First-principles data

| crystal | case | method | remark | reactive adsorption energy from the gas (negative if exothermic) [eV] |
|---|---|---|---|---|
| SiH$_{2}$ adsorbed on Cl-terminated Si(100)-(2×1) with one Cl per dimer atom | coverage 0.85 per nm², reacted: SiH2Cl (with Cl from the surface, on Si) | HSE06-D3//r²SCAN+rVV10 | not checked against measurements; other products may be lower | -2.99 |
| hexafluorobutadiene adsorbed on bare monoclinic HfO2(-111) | coverage 0.76 per nm², reacted: split into C4F5 (on Hf and O) and F (on Hf), 1 C-F bond opened | RPBE-D3//r²SCAN+rVV10 | not checked against measurements; other products may be lower | -2.24 |